DFT results

| Crystal | Case | Theory | Remark | Result |
|---|---|---|---|---|
| the reaction acac* → CH3C(O)CHC(CH2)O* + H* on Rh(111) | acac: acetylacetonate | rev-vdW-DF2 | not checked against measurements | reaction energy (each species adsorbed separately) -0.29 eV |
| bare Cu(111) surface | reaction HfCp2Cl2 → Hf(C5H5)2Cl* + Cl* (HfCp2Cl2 = dichlorobis(cyclopentadienyl)hafnium) at a full inhibitor layer of acetic acid (bound by AcOH → C2H3O2* + ½ H2; 6.7 per nm²), less one molecule per cell,, 1.48 nm² cell | optB88-vdW//r²SCAN+rVV10 | not checked against measurements; a product has no bond to the surface, and might desorb; the inhibitors move aside, over an unknown barrier | reaction energy (from the separated reactants to the adsorbed products) 0.67 eV |